Calculated properties

compound & symmetry & functional & remark & mixing enthalpy with respect to I-42m AgHg$_2$InS$_4$ and I-42m AgHg$_2$InSe$_4$ [meV per atom] \\
\hline
AgHg$_2$InSe$_3$S & Cm & SCAN0 & doubtful: it includes the strain energy of another functional's geometry & 1.614 \\
AgHg$_2$InSe$_2$S$_2$ & Fmm2 & mBEEF & - & 4.833 \\